Simulation summary

Calculations on a neutral tungsten-site vacancy in WV (Pm-3m, No. 221) (32-atom simulation cell) with DFT-HSE06 yield a density of states within about 0.4 eV of the Fermi level of 0.719 states/eV per atom.

Calculations on Mg3Zn2Sn (P4/mmm) with r2SCAN+rVV10 (remark: doubtful) yield a density of states within about 0.4 eV of the Fermi level of 0.287 states/eV per atom.

Calculations on ordered SrPd2In1.5Ga0.5 (P-4m2, No. 115) with DFT-PBEsol yield a density of states within about 0.4 eV of the Fermi level of 0.494 states/eV per atom.

Calculations on NbW3S6Te2 (Cm) with DFT (LDA) yield a density of states within about 0.4 eV of the Fermi level of 0.297 states/eV per atom.